Computed values

Within HSE06, an interstitial Na atom (Na<sub>i</sub>) in 4H-silicon carbide (4H polytype, charge state +1) (remark: from a small supercell, whose images affect the defect strongly) is found to have a Na–C interatomic distance (3 closest C neighbours) of 2.07 angstrom, a harmonic sodium–carbon stretch constant for the 3 closest carbon atoms of 8.4 eV/Å², a Na–Si interatomic distance (3 closest Si neighbours) of 2.17 angstrom, a harmonic sodium–silicon stretch constant for the 3 closest silicon atoms of 10.5 eV/Å², a sodium–carbon separation for the 4th to 6th closest neighbouring carbon atoms of 2.36 angstrom and a Na–C stretching force constant for the 4th to 6th nearest C atoms of 2.0 eV/Å².
Within HSE06, a substitutional Na dopant (NaC) in cubic diamond (carbon) (neutral defect with 3 unpaired electrons) (remark: from a small supercell, whose images affect the defect strongly) is found to have a Na–C interatomic distance (3 closest C neighbours) of 1.88 angstrom and a Na–C distance (4th nearest C atom) of 1.90 angstrom.